Ti6BN3 (P21/m), (20-1) surface / r2SCAN / fluorine adsorption energy calculated with the r²SCAN functional -2.87 eV